{"compound": "amorphous SiO2 with 4.1 OH per nm²", "system": "reaction O-H* + HfCl4 → O-HfCl3* + HCl at a full inhibitor layer of benzotriazole (bound by benzotriazole + OH* → C6H4N3* + H2O; 2.1 per nm²), 1.45 nm² cell, gas at 10 Pa", "method": "transition-state theory on ωB97M-V//r²SCAN+rVV10", "remark": "not checked against measurements; one patch of a glass that a learned potential made; the slab has a lower form; with estimated vibrations", "log10 of the site-normalized net reaction rate in s⁻¹ at 150 °C, with competing channels neglected": 1.9, "log10 of the site-normalized net reaction rate in s⁻¹ at 250 °C, with competing channels neglected": 2.7, "log10 of the site-normalized net reaction rate in s⁻¹ at 350 °C, with competing channels neglected": 2.2}